Calculated properties

| compound | symmetry | case | functional | remark | result |
|---|---|---|---|---|---|
| monoclinic Ca<sub>2</sub>ScIn<sub>2</sub>GaO<sub>8</sub> | Cm, no. 8 | - | a photodiode's simulation (drift-diffusion, with HSE06's gap and AMSET on r2SCAN's bands) | - | PD bandwidth 7.10 GHz; bandwidth-efficiency product 7.10 GHz; J<sub>sat</sub> 587.4 A/cm²; quantum efficiency η at λ = 193 nm 100 % |
| monoclinic Zn<sub>6</sub>Ge<sub>5</sub>SiAs<sub>12</sub> | C2, no. 5 | - | a photodiode's simulation (drift-diffusion, with HSE06's gap and AMSET on r2SCAN's bands) | - | PD bandwidth 151.15 GHz; bandwidth-efficiency product 143.40 GHz; J<sub>sat</sub> 28272.7 A/cm²; quantum efficiency η at λ = 630 nm 95 % |
| hexagonal YAlO<sub>3</sub> | P6<sub>3</sub>cm, no. 185 | wavelength: 193, thickness: 2000, diameter: 50, bias: 3, gap: HSE06, bands: semilocal | a photodiode's simulation (drift-diffusion, with HSE06's gap and AMSET on r2SCAN's bands) | - | PD bandwidth 9.26 GHz; quantum efficiency η at λ = 193 nm 100 %; bandwidth-efficiency product 9.26 GHz; J<sub>sat</sub> 948.3 A/cm² |
| orthorhombic HgZn<sub>2</sub>Te<sub>3</sub> | Imm2, no. 44 | wavelength: 670, thickness: 2500, diameter: 30, bias: 5, gap: HSE06, bands: semilocal, shift: 0.54 | a photodiode's simulation (drift-diffusion from r2SCAN and HSE06, with an input set by hand) | with an input set by hand | PD bandwidth 15.99 GHz; quantum efficiency η at λ = 670 nm 100 %; bandwidth-efficiency product 15.94 GHz; J<sub>sat</sub> 2237.1 A/cm² |
| tetragonal LuYGaSbO<sub>7</sub> | P4<sub>1</sub>22, no. 91 | - | a photodiode's simulation (drift-diffusion, with HSE06's gap and AMSET on r2SCAN's bands) | - | PD bandwidth 1.02 GHz; bandwidth-efficiency product 0.40 GHz; J<sub>sat</sub> 383.7 A/cm²; quantum efficiency η at λ = 248 nm 39 % |
| monoclinic BiSbSeS<sub>3</sub> | C2/m, no. 12 | wavelength: 530, thickness: 500, diameter: 5, bias: 0, gap: HSE06, bands: semilocal | a photodiode's simulation (drift-diffusion, with HSE06's gap and AMSET on r2SCAN's bands) | - | PD bandwidth 9.02 GHz; quantum efficiency η at λ = 530 nm 100 %; bandwidth-efficiency product 9.02 GHz; J<sub>sat</sub> 5035.0 A/cm² |
| rhombohedral InSiSe<sub>3</sub> | R-3, no. 148 | wavelength: 470, thickness: 400, diameter: 20, bias: 0.8, gap: HSE06, bands: semilocal, shift: 0.32 | a photodiode's simulation (drift-diffusion from r2SCAN+rVV10 and HSE06, with an input set by hand) | with an input set by hand | PD bandwidth 17.84 GHz; quantum efficiency η at λ = 470 nm 56 %; bandwidth-efficiency product 9.92 GHz; J<sub>sat</sub> 4779.3 A/cm² |
| monoclinic RuAs<sub>4</sub> | P2<sub>1</sub>/c, no. 14 | wavelength: 980, thickness: 1000, diameter: 20, bias: 1, gap: HSE06, bands: hse06 | a photodiode's simulation (drift-diffusion, with HSE06's gap and carriers and r2SCAN+rVV10's spectrum) | - | PD bandwidth 13.88 GHz; quantum efficiency η at λ = 980 nm 100 %; bandwidth-efficiency product 13.87 GHz; J<sub>sat</sub> 1217.7 A/cm² |